formula; system; method; remark; ΔE_B(O 1s, initial state) with respect to the pristine-film O average [eV]; change in the atom's initial-state O 1s binding energy on introducing the defect [eV]
amorphous InGaZnO4 (cooled at 3 K/ps); "O atom (bonded to 2 In and 1 Ga; 3.04 Å from the defect) at an O vacancy (charge 0; the missing O was bonded to 3 In and 1 Zn; nearest metals Zn at 1.7 Å, In at 1.8 Å, In at 2.6 Å, In at 3.1 Å and In at 3.3 Å)"; DFT (r2SCAN); "not checked against measurements; a learned potential made the glass; with the core hole its sign may differ"; -0.10; 0.06